According to PBE, a neutral Se-on-Te antisite in Ag4SeTe (space group Pc) (24-atom cell, from the pure elements) (remark: doubtful: it includes the strain energy of another functional's geometry) has a formation energy of -0.17 eV.
According to PBE, a neutral Os vacancy defect ($\mathrm{v_{Os}}$) in Os$_{2}$CsO$_{6}$ (space group No. 141) (36-atom cell, from the pure elements) (remark: doubtful) has a formation energy of 3.57 eV.
At the PET-OMAD-S (machine-learned potential) level, a neutral Hg vacancy defect ($\mathrm{v_{Hg}}$) in Cr3Si-type HgTi$_{3}$ (32-atom cell, Ti-rich) shows a formation energy of 2.56 eV.
At the PBEsol level, the neutral Al self-interstitial ($\mathrm{Al_{i}}$) in ordered Ga$_{0.5}$Al$_{0.5}$Bi (space group No. 156) (36-atom cell, from the pure elements) shows a formation energy of 1.13 eV.
At the PET-OMat-S (machine-learned potential) level, a neutral P vacancy defect ($\mathrm{v_{P}}$) in HgK$_{4}$P$_{2}$ (space group No. 166) (28-atom cell, from the pure elements) shows a formation energy of 1.49 eV.
According to PBE, a neutral Se vacancy defect ($\mathrm{v_{Se}}$) (site 4 of 4) in ordered CdSe$_{0.8}$Te$_{0.2}$ (space group No. 8) (30-atom cell, from the pure elements) has a formation energy of 2.61 eV.
According to SevenNet-l3i5 (machine-learned potential), a neutral Ge vacancy defect ($\mathrm{v_{Ge}}$) in rutile GeO$_{2}$ (space group No. 136) (24-atom cell, Ge-rich) has a formation energy of 11.39 eV.
At the PBEsol level, a neutral Al vacancy defect ($\mathrm{v_{Al}}$) in B2 AlCo (32-atom cell, Al-rich) shows a formation energy of 3.40 eV.
At the r2SCAN level, a neutral S vacancy in Cd4SSe3 (space group P3m1) (32-atom cell, from the pure elements) shows a formation energy of 3.02 eV.
According to PET-MAD-S 1.6 (machine-learned potential), neutral H in an interstitial position ($\mathrm{H_{i}}$) in TaGe$_{2}$ (space group No. 153) (27-atom cell, Ge-rich) has a formation energy of 0.95 eV.
According to PBEsol, the neutral O self-interstitial ($\mathrm{O_{i}}$) in ordered Hf$_{0.75}$Ti$_{0.25}$O$_{2}$ (space group No. 121) (24-atom cell, from the pure elements) (remark: doubtful) has a formation energy of 1.68 eV.
At the r2SCAN level, a neutral Sn-on-Mg antisite ($\mathrm{Sn_{Mg}}$) in SnMg$_{3}$ (space group No. 221) (32-atom cell, Sn-rich) (remark: doubtful) shows a formation energy of -0.03 eV.